Simulation summary

Calculations on Sc₂ZrTe₄ (space group C2/m) with r2SCAN+rVV10 yield a Sc 3d contribution to N(EF) in states per eV per Sc atom of 0.34, a Zr 4d contribution to N(EF) in states per eV per Zr atom of 0.67, a Te 5s contribution to N(EF) in states per eV per Te atom of 0.001 and a Te 5p contribution to N(EF) in states per eV per Te atom of 0.046. Calculations on HfAg2Zn3 (space group P6/mmm) with r2SCAN yield a principal component of the electric field gradient at the zinc site of 2.36 ×10²¹ V/m², an EFG asymmetry parameter η at the Zn site of 0.70, an absolute value of eQV_zz/h at the zinc nucleus of 6.97 MHz and a highest NQR transition frequency for Zn of 1.94 MHz.